reaction (CH3)2NNH2* → N(CH3)2* + NH2* on Rh(111) precovered with 2.5 Me-amd per nm², 1.57 nm² cell, Me-amd: N,N'-dimethylacetamidinate | r2SCAN+rVV10//rev-vdW-DF2 (remark: the same calculation in rev-vdW-DF2 missed its lab check on clean surfaces' barriers; the slab's lower magnetic state isn't used; the clean surface's cell may differ in width) | transition-state energy relative to that on the clean surface, both referenced to the gas phase: 0.61 eV
adsorbed CH3CH(CH3)OH → adsorbed CH3CH(CH2)OH + adsorbed H on Ir(111) bearing 2.5 Me-amd ligands per nm², 1.61 nm² cell, Me-amd: N,N'-dimethylacetamidinate | RPBE//rev-vdW-DF2 (remark: it binds differently on the clean surface; the clean surface's cell may differ in width) | transition-state energy relative to that on the clean surface, both referenced to the gas phase: 0.72 eV
dissociation of adsorbed CH3OH into adsorbed CH3O and H on the Ru(0001) surface precovered with 1.9 MeCp ligands per nm², 1.59 nm² surface supercell | RPBE//rev-vdW-DF2 (remark: the clean surface's cell may differ in width) | transition-state energy relative to that on the clean surface, both referenced to the gas phase: 0.03 eV